* cubic CsNa2As (space group Fm-3m, no. 225): SCAN calculated minimum direct band gap 1.148 eV
* Nb2MoW (space group Ama2): vdW-DF3-opt1 mean density of states in a window of roughly ±0.4 eV centred on EF 0.989 states/eV per atom
* cubic IrRhZnGa (space group F-43m, no. 216): TM formation energy per atom -0.55 eV atom⁻¹
* NbW6 (space group R-3m): HSE12s cell volume per atom 16.0 Å³ per atom
* tetragonal W3Ti (space group P4/mmm, no. 123): DFT (PBEsol) calculated Eg 0.00 eV
* monoclinic ordered InP0.4As0.6 (space group Cm, no. 8), at 1.5 GPa: hybrid DFT (HSE06) cell volume per atom 26.7 Å³ per atom
* hexagonal CaInAsO (space group P6_3mc, no. 186): hybrid DFT (HSE06) calculated minimum direct band gap 1.587 eV, mh* (harmonic average over directions) 0.238 m₀
* monoclinic Ag5ScF8 (space group C2/m, no. 12): M06-SX calculated Eg 2.91 eV
* half-Heusler HfCoBi: N12 bulk modulus 137 GPa
* trigonal HfTiSn2C4 (space group P3m1, no. 156): HSE12s calculated Eg 1.78 eV
* monoclinic SrCa4CdTe6 (space group C2/m, no. 12): rev-vdW-DF2 mh* (harmonic average over directions) 0.290 m₀
* TiGeO4 (space group I-4m2), -3.6% biaxial strain in the (110) plane: SG4 (remark: without LO-TO splitting) highest-frequency Γ mode without LO–TO splitting 765 cm⁻¹
* MnPd5 (space group P-62m): PBEsol+SOC (remark: not the ground state) net spin moment 0.84 μB per atom
* hexagonal MgSn5 (space group P-6m2, no. 187): mBEEF formation energy per atom 0.07 eV atom⁻¹
* orthorhombic Ca2NiP (space group Amm2, no. 38): DFT (r2SCAN) lattice parameter along the a axis 4.102 angstrom, unit-cell parameter b 4.315 angstrom, unit cell dimension c 9.783 angstrom, density ρ 3.257 g/cc, mean nearest-neighbour distance 2.536 angstrom
* hexagonal Ge3As4 (space group P6_3/m, no. 176): WC mean density of states in a window of roughly ±0.4 eV centred on EF 0.244 states/eV per atom